First-principles data

[hybrid DFT (HSE06)] 4H-SiC (space group P63mc), F on C's site, 4H polytype, hexagonal (h) C site, charge -1, F relaxed off the site (remark: from a small supercell, whose images affect the defect strongly): minimum principal value of the onsite force-constant tensor Φ_ii of the fluorine atom = 3.3 eV/Å², on-site force constant of F along the intermediate principal axis = 6.2 eV/Å², on-site force constant of F along the stiffest direction = 24.8 eV/Å²